DFT results

K2UBr4Cl2 (C2/m) / r²SCAN+U / electron effective mass at 7° from [10−1] 8.9 mₑ / effective electron mass in the b direction 14 mₑ / electron effective mass at 26° from [101] 19 mₑ
C4H12AlF5N10 (Fdd2) / r²SCAN+rVV10 / me* along c 3.9 mₑ / electron mass parallel to the a-axis 16 mₑ / effective electron mass in the b direction 17 mₑ
PdGeTeO6 (P-31c) / DFT-r2SCAN / effective mass of conduction electrons within the a–b plane 2.8 mₑ / me* along c 3.0 mₑ
Cs2SiTe2S (C2/m) / r²SCAN+rVV10 / electron effective mass at 11° from the normal to the bc plane 0.84 mₑ / electron m* at 11° relative to the c axis 2.0 mₑ / effective electron mass in the b direction 2.4 mₑ